Within HSE06, the (1 0 0) facet of NaLiZnO2 in C2/m (thickness t = 10.5 Å) is found to have a computed Eg^dir of 3.393 eV. The (1 0 0) facet of PbB2Se4 in I422 (thickness t = 7.4 Å) was studied in r²SCAN, where its electron affinity χ equals 3.86 eV. A neutral As monovacancy in SrScAs in P4/nmm (48-atom simulation cell) was studied in HSE06, where its DOS near EF (about ±0.4 eV) equals 0.584 states/eV per atom. ScInN2 in Pmc2_1 was studied in r2SCAN+D3(BJ), where its computed maximum gap around the Fermi energy equals 2.134 eV and its computed energy separation between the highest filled and lowest empty states equals 2.134 eV. A Sb-for-Sn substitution (next to 3 S and 3 Se) in Sn3PtS4Se4 in Pm (substitution level 1/6) was studied in r²SCAN (remark: doubtful: it includes the strain energy of another functional's geometry), where its substitution energy E_sub equals 1.19 eV. BiSbOS2 in Cm was studied in r²SCAN, where its mean interatomic distance between bismuth and its 3 nearest neighbouring atoms equals 2.450 angstrom and its mean interatomic distance between antimony and its 3 nearest neighbouring atoms equals 2.368 angstrom. The (1 1 0) facet of Ag2Cu7 in Immm (thickness t = 8.4 Å) was studied in r2SCAN+D4, where its DOS near EF (about ±0.2 eV) equals 0.277 states/eV per atom. Within PBEsol, the (1 1 0) facet of Gd2AgZn in P4/mmm (thickness t = 10.1 Å) is found to have an E_vac − EF of 3.23 eV. A neutral Ga monovacancy in Zr4AuGa in P4/mcc (24-atom host supercell, chemical potentials taken from the elemental phases) was studied in HSE06 (remark: doubtful: it includes the strain energy of another functional's geometry), where its E_f equals 2.84 eV. Within r2SCAN+D3(BJ), Sb4Sc3BiSe6Te6 in Pm is found to have a mass per unit volume of 5.987 g cm⁻³, a mean nearest-neighbour distance of 2.847 angstrom, a unit cell dimension a of 7.117 angstrom, a b lattice parameter of 4.093 angstrom, a cell length c of 19.85 angstrom and a lattice angle β of the conventional cell of 96.74 °. Within LAK, a neutral O monovacancy (site 2 of 3) in Mn4SnO8 in C2/m (26-atom host supercell, chemical potentials taken from the elemental phases) (remark: not the ground state; doubtful: it includes the strain energy of another functional's geometry) is found to have an E_f of 3.87 eV. A neutral Au monovacancy (site 1 of 4) in Mg2Au9Zn in P4/mmm (24-atom host supercell, chemical potentials taken from the elemental phases) was studied in r2SCAN+SOC, where its E_f equals 0.35 eV. The (10-10) facet of alpha-uranyl oxide in P-3m1 (thickness t = 19.5 Å) was studied in r²SCAN, where its valence band maximum below the vacuum level equals 7.70 eV. Within LDA, a Cr-for-Al substitution in pseudobrookite-type dialuminium titanium pentaoxide (8.33% Cr substitution) is found to have a M_tot per cell of 3 μB and a maximum atom-resolved spin moment of 2.866 μB. Within PBEsol, a Hf-for-La substitution (4-fold site) in La3Rh2 in R-3 (substitution level 1/18) is found to have a substitution energy E_sub of 0.54 eV. Within vdW-DF-cx, a neutral Pt-on-Se antisite (site 3 of 6) in TiPt4S4Se6 in P3m1 (45-atom host supercell, chemical potentials taken from the elemental phases) (remark: doubtful: it includes the strain energy of another functional's geometry) is found to have an E_f of 0.91 eV.